Simulation summary

amorphous indium-zinc oxide (1:5 In:Zn), Zn atom (bonded to 4 O; 2.85 Å from the defect) at interstitial H (charge +1; as a hydroxyl; nearest metals Zn at 2.3 Å, Zn at 2.4 Å, Zn at 2.8 Å, Zn at 2.8 Å and Zn at 2.8 Å); LAK on r²SCAN geometries (remark: such values missed their lab check; a learned potential made the glass); quadrupole coupling C_Q of ⁶⁷Zn: -16.3 MHz